RPBE//r²SCAN+rVV10 gives the etch step (*N)2(*NH)Si(NH2) + HF(g) + NH3(g) → (*N)2SiF(NH2)···*NH2 + NH3(g) (HF adding across the Si-N back bond (to *NH), with NH3 as the proton's relay) on a-Si3N4 surface model with 4.3 NH2 sites and 4.3 NH sites per nm² (at the Si that starts bonded to N at 1.71, N at 1.71, N at 1.81 and N at 1.85 Å, 1.16 nm² cell) (remark: not checked against measurements; a proton is already shared or passed in the adsorbed state; one patch of a glass that a learned potential made; one site of one small amorphous model; the surface is metastable, as it has a lower form) a co-adsorption energy of both molecules before reaction (negative if bound) of -0.68 eV.
rev-vdW-DF2 gives the bond-breaking step HCOOH* → HCO* + OH* on Rh(211) with a pre-adsorbed (Cp) layer of 1.7 nm⁻² (1.78 nm² cell) (remark: this method missed its lab check on clean surfaces' barriers; the search may have missed a lower arrangement of the layer; any barrier to entering the layer is left out) an energy of the transition state relative to the gas-phase reactant of -0.36 eV.
HSE06 ΔSCF on r²SCAN geometries gives the nearest metal to an H on metal at an O vacancy holding two H (charge +2) in amorphous In-Ga-Zn oxide (In:Ga:Zn = 3:2:1) (remark: not checked against measurements; a learned potential made the glass) a scatter (1σ) of the core-level Ga 2p binding-energy shift (over 4 sites where that is Ga) of 0.12 eV.
r²SCAN predicts that a Ga atom (with a share of the trapped electrons; neighbours O at 1.83, 1.92 and 1.94 Å; nearest metal Zn at 2.35 Å; 3.32 Å from the defect) at interstitial H (charge -1; as a hydroxyl; nearest metals Zn at 2.5 Å, Ga at 2.6 Å, Ga at 2.6 Å, Zn at 2.7 Å and Zn at 2.9 Å) in amorphous oxide of Ga and Zn in the atomic ratio 1:1 (remark: not checked against measurements; a learned potential made the glass; metals trap two of the electrons; without the cell's charged background, about 0.2 eV higher per unit of positive charge; with the core hole its sign may differ) has an initial-state Ga 1s binding-energy shift (relative to its element's mean in the defect-free film) of -0.44 eV and an initial-state Ga 1s binding-energy shift (relative to the same atom without the defect) of 0.01 eV.
DD-RSH-CAM predicts that Pt in an interstitial position in cubic ordered Ga0.875Al0.125As [F-43m] (an ordered alloy) has a distance from the Pt atom to its nearest neighbour, Ga (charge 0) of 2.42 Å.
PBEsol ΔSCF on r²SCAN+rVV10 geometries predicts that a Si atom (bonded to 3 C and Cl) of intact adsorbed SiMe3Cl on hydroxylated monoclinic HfO2(-111) slab carrying 2.3 terminal OH groups, 2.3 bridging OH groups and 2.3 H2O molecules per square nanometer of surface (coverage 0.76 per nm²) (remark: not checked against measurements) has a core-level Si 2p3/2 binding-energy shift (relative to Si bonded to 3 C and Cl in gaseous SiMe3Cl) of -0.43 eV.
r²SCAN gives a Ga atom (bonded to 4 O; 2.84 Å from the defect) at an O vacancy holding one H (charge -1; as H on metal; the missing O was bonded to 1 In, 1 Ga and 1 Zn; nearest metals Ga at 1.5 Å, Zn at 1.7 Å, In at 2.3 Å, Zn at 3.0 Å and Zn at 3.3 Å) in low-density non-crystalline InGaZnO4 (mass density 5.24 g/cm³) (remark: not checked against measurements; a learned potential made the glass; it may ionize in a larger cell; metals trap two of the electrons, and in HSE06 such forms are almost never as stable as charge +1; without the cell's charged background, about 0.2 eV higher per unit of positive charge; with the core hole its sign may differ) an initial-state Ga 1s binding-energy shift (relative to its element's mean in the defect-free film) of -0.17 eV and an initial-state Ga 1s binding-energy shift (relative to the same atom without the defect) of 0.08 eV.
PW6B95-D3(BJ)//ωB97X-D3(BJ) gives Cl + Ti(CH3)Cl3 → HCl + Ti(CH2)Cl3 (abstraction, gas phase) (remark: the same calculation in ωB97M-V missed its lab check on activation energies) an activation enthalpy at 298 K (from separated reactants, doublet path) of -12.5 kJ/mol.
DLPNO-CCSD(T)/CBS//B3LYP-D4 plus ωB97M-V/SMD solvation gives the cleavage of the Si-N bond in Si(OH)F2-NHSiH3 (Si3N4 cluster model) by aqueous HF in the presence of HCl (3 further explicit waters, etchant at 1 mol/L, its parts already together, an alternative to the lowest path found, associative path) (remark: this method missed its lab check; rough, as a constrained structure stands in for a saddle; ωB97M-V's Si-N barriers are far below those from measured etch rates) a Gibbs energy barrier at 25 °C (largest rise from the reactants or any minimum reached first) of 48.4 kJ/mol.
HISS gives a defect pair of an Al vacancy defect and substitutional S on the N site in wurtzite aluminum nitride (net spin 1 μB at charge -1 and 0 μB at charge -2) (remark: such values missed their lab check) an emission width at 0 K (electron capture at charge -1) of 0.60 eV and an emission width at 0 K (hole capture at charge -2) of 0.59 eV.
r²SCAN predicts that C on Si's site with added F near the interface of nitrided SiO2 on the polar faces of 4H-SiC (5.8 Å into the 4H-SiC from interface 1, the Si face, (0001), of 4H-SiC against nitrided SiO2) (remark: one site in one model; not checked against measurements) has a binding energy (positive if bound) relative to interstitial F 7.3 Å into the 4H-SiC (Fermi level at the VBM of 4H-SiC) of 1.27 eV, a binding energy (positive if bound) relative to interstitial F 7.3 Å into the 4H-SiC (Fermi level at mid-gap of 4H-SiC) of -0.08 eV and a binding energy (positive if bound) relative to interstitial F 7.3 Å into the 4H-SiC (Fermi level at the CBM of 4H-SiC) of -0.39 eV.
rev-vdW-DF2 with HSE06 band edges gives Gd on Cd's site in wurtzite CdS [P63mc] (with the pure elements as reservoirs) (remark: the guest's 4f shell is frozen; not checked against measurements) a formation energy with Fermi level in mid gap of -2.99 eV and a most stable charge with Fermi level in mid gap of 1 e.
rev-vdW-DF2 predicts that the reaction Ir(cyclo[CCH2CH2CHCHCH2CH2CH])* → Ir* + cyclo[CCH2CH2CHCHCH2CH2CH]* on Ir(111) precovered with 3.9 N per nm² (1.03 nm² cell) (remark: this method missed its lab check on clean surfaces' barriers; a lower path may have been missed; DFT didn't follow the whole path; the saddle is mainly another motion than the bond's breaking) has an activation barrier from the adsorbed reactant of 2.99 eV.
ωB97M-V/SMD//B3LYP-D4 gives the oxidation of the Si–Ge bond in Si(OH)3-GeH3 (a cluster model of SiGe) by aqueous H2O2 in the presence of F⁻ (3 further explicit waters, etchant at 1 mol/L, its parts already together, multistep oxidation) (remark: this method missed its lab check) a Gibbs energy of the product complex relative to the separated reactants (25 °C) of -475.2 kJ/mol.
r²SCAN+rVV10 predicts that the etch step *Zn + *SH + HF(g) + NH3(g) → *Zn-F + H2S(g) + NH3(g) (HF turning SH into H2S, with NH3 as the proton's relay) on zinc-blende ZnS(110), with one H2S for each top Zn, a third of them split into SH and H (1.22 nm² cell) has a length of the new Zn-F bond in the product of 1.91 Å.
rev-vdW-DF2 predicts that an ordered monolayer of the sulfonic acid C12H26O3S (R-SO3H → RSO3* + ½ H2, R = dodecyl) on bare Ag(111) (4.63 molecules per nm², 1 per cell) (remark: this kind of calculation missed its lab check) has a monolayer thickness (from the uncoated surface's top atom to the molecules', not counting H) of 15.3 Å.